We ran r2SCAN+rVV10 on w-CuI with a 180° domain wall on (31-40) (an IDB* with a kink every 3½ cells, whose step moves those kinks) (remark: this method missed its lab check) and found that its expansion across the wall is -11 pm.
When w-ZnO with a 180° domain wall on (31-40) (an IDB* with a kink every 3½ cells, whose step moves those kinks, at +4% biaxial strain across the polar axis) is calculated with r2SCAN+rVV10 (remark: this method missed its lab check), the expansion across the wall is 5 pm.
We ran r2SCAN+rVV10 on w-GaN with a 180° domain wall on (21-30) (an IDB* with a kink every 2½ cells, whose step moves those kinks, at +5% biaxial strain across the polar axis) (remark: this method missed its lab check) and found that its expansion across the wall is 6 pm.